Computed values

Formula; System; Theory; Remark; Result
the gas-phase reaction SnH3(OtBu) → SnH2 + tBuOH; -; ωB97M(2)//PBE0-D3(BJ); not checked against measurements; ΔrH(298 K) 96.3 kJ/mol
gas-phase reaction V(OtBu)4 + NH3 → V(NH2)(OtBu)3 + tBuOH; -; ωB97M-V//PBE0-D3(BJ); not checked against measurements; "ΔrH(298 K) 61.8 kJ/mol; ΔG (298 K, 1 bar) 47 kJ/mol; ΔG (500 K, 1 bar) 34 kJ/mol; ΔG (700 K, 1 bar) 20 kJ/mol"
the gas-phase reaction CH3CHCO → CH2CHCO + H; -; r²SCAN+rVV10//PBE0-D3(BJ); not checked against measurements; heat of reaction, ΔH, at 298 K 353.1 kJ/mol
gas-phase reaction Mo(CO)5 + HOSiH2OSiH2OH → MoH(OSiH2OSiH2OH)(CO)5; "second reactant: a molecular model of a pair of neighbouring silanols; surface modeled: silica"; PBE0-D3(BJ)//ωB97X-D3(BJ); "not checked against measurements; the product's new H bridges the metal and a ligand's carbon"; reaction enthalpy ΔH_r (298 K) 24.6 kJ/mol
gas-phase reaction SiH3I → SiH2 + HI; -; r²SCAN+rVV10//PBE0-D3(BJ); not checked against measurements; heat of reaction, ΔH, at 298 K 323.0 kJ/mol
the gas-phase reaction Sc(acac)3 → Sc(acac)2(CH3) + CH3C(O)CHCO; acac: acetylacetonate; rev-vdW-DF2//PBE0-D3(BJ); not checked against measurements; heat of reaction, ΔH, at 298 K 334.1 kJ/mol
the gas-phase protolysis InCl3 + HI → InCl2I + HCl; -; PBE0-D3(BJ)//ωB97X-D3(BJ); -; reaction enthalpy ΔH_r (298 K) -33.4 kJ/mol
the gas-phase silylation Rh(acac)(cod) + SiH4 → Rh(SiH3)(cod) + Hacac; Hacac: acetylacetone (enol), acac: acetylacetonate, cod: 1,5-cyclooctadiene; PW6B95-D3(BJ)//ωB97X-D3(BJ); not checked against measurements; reaction enthalpy ΔH_r (298 K) 137.4 kJ/mol